First-principles data

Task: estimate the optPBE-vdW result for Vac_{Mg}^× in MgLaNi2Ga2 in P-3m1 (pure-element reservoirs, 24-atom supercell) (remark: doubtful: it includes the strain energy of another functional's geometry).
Answer: defect formation energy 1.6 eV

Task: estimate the r²SCAN result for Vac_{In}^× in LaInAl in P31m (pure-element reservoirs, 27-atom supercell).
Answer: defect formation energy 1.9 eV